Simulation summary

SiCl4 adsorbed on H-terminated Si(111), with one H on each top Si atom, coverage 0.87 per nm², intact by rev-vdW-DF2//r²SCAN+rVV10 (remark: not checked against measurements) => adsorption energy E_ads (negative = exothermic) -0.28 eV
SiMe4 adsorbed on α-quartz SiO2(0001) with 9.7 geminal silanols per nm², coverage 0.70 per nm², intact by rev-vdW-DF2//r²SCAN+rVV10 (remark: the same calculation in r2SCAN+rVV10 missed its lab check) => adsorption energy E_ads (negative = exothermic) -0.28 eV
HNMe2 adsorbed on hydroxylated β-Ga2O3(010), with 5.8 terminal OH and 5.8 bridging OH per nm², coverage 0.73 per nm², intact by ωB97M-V//r²SCAN+rVV10 (remark: not checked against measurements) => adsorption energy E_ads (negative = exothermic) -1.31 eV
PH3(ads) on the mixed Ni–Si termination of NiSi(010) (unit cell edges b < a < c) by optB88-vdW//rev-vdW-DF2 (remark: the same calculation in rev-vdW-DF2 missed its lab check) => E_ads (negative if bound) -1.01 eV
Co(acac)3/hydroxylated α-Al2O3(0001), bridging OH density 15.3 nm⁻², coverage 0.73 per nm², intact by r²SCAN+rVV10 (remark: not checked against measurements) => adsorption energy E_ads (negative = exothermic) -0.92 eV
atomic F adsorbed on fluorinated bixbyite In2O3(111), with 3.4 bridging F per nm², coverage 0.56 per nm² by RPBE-D3//r²SCAN+rVV10 (remark: not checked against measurements; a self-trapped state could be lower; the gap nearly closes, so it's sensitive to the cell and method) => adsorption energy E_ads (negative = exothermic) -2.13 eV, binding energy relative to ½ F2 (negative = more stable than ½ F2) -1.15 eV
SiI2(CH3)2/Mo(110) by rev-vdW-DF2 (remark: this method missed its lab check; some starts fell apart, so it may be short-lived) => E_ads (negative if bound) -1.50 eV, formation energy (gas-phase reference states: CH4, SiH4, HI, H2) -2.64 eV
ClF3 adsorbate on NH2/NH-terminated β-Si3N4(0001) (6.0 NH2 nm⁻², 6.0 NH nm⁻²), coverage 0.67 per nm², intact by RPBE-D3//r²SCAN+rVV10 (remark: not checked against measurements; at best metastable, as a reacted form is lower in r2SCAN+rVV10) => adsorption energy E_ads (negative = exothermic) -1.36 eV